DFT results

monoclinic NbW3Se6Te2 (#6) | WC (remark: doubtful) | density of states within about 0.4 eV of the Fermi level: 0.280 states/eV per atom
Nb3WO8 (P2/m), -1% biaxial strain in the (001) plane | PW91 | density of states within about 0.4 eV of the Fermi level: 0.425 states/eV per atom
trigonal Au5Pd3Sn8 (#164), +1.5% biaxial strain parallel to (0001) | WC | density of states within about 0.4 eV of the Fermi level: 0.403 states/eV per atom
trigonal Zr10AlIn6Sn (#162) | DFT (LDA) | density of states within about 0.4 eV of the Fermi level: 0.998 states/eV per atom
ZrTiSn2S8 (P2/m) | LDA (VWN) | density of states within about 0.4 eV of the Fermi level: 0.191 states/eV per atom
monoclinic WHf3O8 (#10), using the WRu3O8 cell parameters | DFT-r2SCAN | density of states within about 0.4 eV of the Fermi level: 0.383 states/eV per atom
rhombohedral C2Si5 (#160) | r2SCAN+rVV10 | density of states within about 0.4 eV of the Fermi level: 0.216 states/eV per atom
Ru4Rh2CoIrAl8 (Cmmm) | DFT-r2SCAN | density of states within about 0.4 eV of the Fermi level: 0.396 states/eV per atom
orthorhombic OsRu3B8 (#38) | DFT (LDA) | density of states within about 0.4 eV of the Fermi level: 0.235 states/eV per atom
monoclinic TiNb2TaO8 (#6) | DFT-PBE | density of states within about 0.4 eV of the Fermi level: 0.492 states/eV per atom | spin polarisation near the Fermi level: 13.42 % | largest spin moment on one atom: 0.221 μB
hexagonal Cu2OSe (#187), under 6 GPa pressure | DFT-PBE | density of states within about 0.4 eV of the Fermi level: 0.493 states/eV per atom | spin polarisation near the Fermi level: -14.96 % | largest spin moment on one atom: 0.167 μB
Hf3ZrN4 (P-1), C2/m order with 42% unlike pairs | DFT (LDA) | density of states within about 0.4 eV of the Fermi level: 0.288 states/eV per atom
monoclinic Pd3Ni5Si8 (#6), +1.5% biaxial strain parallel to (010) | PW91 | density of states within about 0.4 eV of the Fermi level: 0.310 states/eV per atom
rhombohedral Nb2CN (#166) | DFT-PBE | density of states within about 0.4 eV of the Fermi level: 0.326 states/eV per atom | energy relative to the P4/mmm order: -35.33 meV/atom
orthorhombic PtMo3Te8 (#25), +1.5% (010) biaxial strain, out-of-plane dimension fixed | rVV10 | density of states within about 0.4 eV of the Fermi level: 0.424 states/eV per atom | energy relative to the unstrained cell: 4.385 meV/atom | mean in-plane stress, positive in tension: 1.699 GPa
orthorhombic Al3Ga3N4As2 (#38), under 20 GPa pressure | DFT-r2SCAN | density of states within about 0.4 eV of the Fermi level: 0.185 states/eV per atom
hexagonal TaCr2 (#194), under 20 GPa pressure | DFT-PBE | density of states within about 0.4 eV of the Fermi level: 0.913 states/eV per atom
orthorhombic Mn2CoNi (#47) | DFT-PBE (remark: doubtful: the average over energy may be far from the value at the Fermi level itself, and can even change the other way) | density of states within about 0.4 eV of the Fermi level: 1.291 states/eV per atom | spin polarisation near the Fermi level: -0.87 %
tetragonal InMn2AlSn2 (#99), AFM, alternating (001) planes | DFT (LDA) | density of states within about 0.4 eV of the Fermi level: 0.577 states/eV per atom | largest spin moment on one atom: 3.007 μB | energy relative to the ferromagnetic start: -7.67 meV per Mn atom
cubic SrSn2 (#212) | DFT-PBE | density of states within about 0.4 eV of the Fermi level: 0.268 states/eV per atom
delta-MoN (#186), +2% biaxial strain parallel to (0001) | BLYP (remark: doubtful: the average over energy may be far from the value at the Fermi level itself, and can even change the other way) | density of states within about 0.4 eV of the Fermi level: 0.394 states/eV per atom
orthorhombic TaNb3O8 (#65), -1% [001] uniaxial strain | DFT-PBE | density of states within about 0.4 eV of the Fermi level: 0.431 states/eV per atom
trigonal Ti3Ta3Al2C4 (#156), +0.5% biaxial strain parallel to (10-10) | DFT (LDA) | density of states within about 0.4 eV of the Fermi level: 0.324 states/eV per atom
monoclinic WTi3O8 (#8) | DFT-r2SCAN | density of states within about 0.4 eV of the Fermi level: 0.215 states/eV per atom
tetragonal NiPtAg2Ru4 (#123) | DFT-r2SCAN | density of states within about 0.4 eV of the Fermi level: 1.425 states/eV per atom
Co3NiSi8 (Cmmm) | revPBE | density of states within about 0.4 eV of the Fermi level: 0.268 states/eV per atom
tetragonal Sb2Sr2CaZn2O8 (#139) | PBE+D3(BJ) | density of states within about 0.4 eV of the Fermi level: 0.126 states/eV per atom
tetragonal VTaO4 (#109), +2% biaxial strain parallel to (001) | DFT-PBEsol | density of states within about 0.4 eV of the Fermi level: 0.354 states/eV per atom | spin polarisation near the Fermi level: 90.36 % | largest spin moment on one atom: 1.726 μB | energy relative to the unstrained cell: 10.29 meV/atom | mean in-plane stress, positive in tension: 7.779 GPa
cubic MnAu (#221) | DFT (LDA) | density of states within about 0.4 eV of the Fermi level: 0.677 states/eV per atom | largest spin moment on one atom: 3.479 μB [experimental value: MnAu (body-centred tetragonal, c/a < 1, P4/mmm): ordered moment 4.2 μB (for Mn)]
tetragonal Ba2La2MnO6 (#139) | rSCAN (remark: doubtful) | density of states within about 0.4 eV of the Fermi level: 0.131 states/eV per atom | spin polarisation near the Fermi level: 23.52 %
monoclinic MoV3O8 (#12) | vdW-DF-C09 | density of states within about 0.4 eV of the Fermi level: 0.596 states/eV per atom | spin polarisation near the Fermi level: 54.73 % | largest spin moment on one atom: 1.300 μB
triclinic HfZrN2 (#2) | DFT-PBE | density of states within about 0.4 eV of the Fermi level: 0.306 states/eV per atom